Simulation summary

1. K2CdSiSe4 (space group I-4), +1% uniaxial strain along [110]: DFT-PBE lattice constant c 8.802 Å, density 3.561 g/cm³, mean distance to the nearest neighbour 2.616 Å, shortest distance from Se to its first shell of neighbours 2.303 Å, longest distance from Se to its first shell of neighbours 2.305 Å, mean transverse strain -0.524 %